DFT results

Within DFT (PBEsol), Ga6InAlN8 in P-42m (-0.5% biaxial strain in the (001) plane) is found to have a strain-induced change in total energy of 0.484 meV per atom and a ⟨σ_∥⟩ (tension positive) of -1.164 GPa. Zn4SSe2Te in Pmm2 (+2% uniaxial strain along [100]) was studied in vdW-DF-cx, where its strain-induced change in total energy equals 1.819 meV per atom and its uniaxial stress (tension positive) equals 1.302 GPa. ZnIn2SiO6 in R-3 (+3% biaxial strain in the (0001) plane) was studied in DFT (PBE), where its strain-induced change in total energy equals 21.93 meV per atom and its ⟨σ_∥⟩ (tension positive) equals 10.63 GPa. ordered In0.5Ga0.5Se in I222 (-2% (001) biaxial strain) was studied in DFT (PBE), where its strain-induced change in total energy equals 4.235 meV per atom and its ⟨σ_∥⟩ (tension positive) equals -1.251 GPa. Within r2SCAN meta-GGA, ordered Cd0.8Hg0.2Se in P3m1 (+2.4% (0001) biaxial strain) is found to have a strain-induced change in total energy of 7.898 meV per atom and a ⟨σ_∥⟩ (tension positive) of 1.894 GPa. Within PBE+D3(BJ), WMoSe4 in P21/m (+1.2% uniaxial strain along [100]) is found to have a strain-induced change in total energy of 1.631 meV per atom and a uniaxial stress (tension positive) of 2.203 GPa. Within DFT (PBEsol), K2As2SnS6 in P-3 (-1.5% [11-20] uniaxial strain) is found to have a strain-induced change in total energy of 0.987 meV per atom and a uniaxial stress (tension positive) of -0.780 GPa. BiSb7Te12 in R3m (-1% biaxial strain in the (0001) plane) was studied in PBE+D3(BJ), where its strain-induced change in total energy equals 1.434 meV per atom and its ⟨σ_∥⟩ (tension positive) equals -0.722 GPa. SnTi2Ba3O9 in Pmm2 (+0.8% [100] uniaxial strain) was studied in DFT (PBE), where its strain-induced change in total energy equals 0.498 meV per atom and its uniaxial stress (tension positive) equals 1.562 GPa. Within GFN1-xTB (tight binding), ordered In0.5Al0.5P0.5As0.5 in R3m (+2% (0001) biaxial strain) is found to have a strain-induced change in total energy of 6.584 meV per atom and a ⟨σ_∥⟩ (tension positive) of 2.202 GPa. zinc-blende GaN (biaxially strained by +3% in the (001) plane, cell otherwise fixed) was studied in PET-MAD-S 1.6 (machine-learned potential), where its strain-induced change in total energy equals 25.23 meV per atom and its ⟨σ_∥⟩ (tension positive) equals 11.11 GPa. Within PET-OMat-S (machine-learned potential), MgCe in Pm-3m (+0.8% [001] uniaxial strain) is found to have a strain-induced change in total energy of 0.063 meV per atom and a uniaxial stress (tension positive) of 0.099 GPa. ordered Hf0.75Ti0.25N in Pmm2 (-2.25% [001] uniaxial strain) was studied in r2SCAN meta-GGA (remark: doubtful), where its strain-induced change in total energy equals 8.995 meV per atom. cubic NbSrO3 (-1% [001] uniaxial strain) was studied in DFT (PBEsol), where its strain-induced change in total energy equals 1.253 meV per atom and its uniaxial stress (tension positive) equals -3.197 GPa. Ta2ScYO8 in P2 (+2% [010] uniaxial strain) was studied in DFT (PBE), where its strain-induced change in total energy equals 1.740 meV per atom and its uniaxial stress (tension positive) equals 2.293 GPa. ordered ZnS0.5Te0.5 in R3m (+0.75% [0001] uniaxial strain) was studied in DFT (PBEsol), where its strain-induced change in total energy equals 0.407 meV per atom and its uniaxial stress (tension positive) equals 0.735 GPa.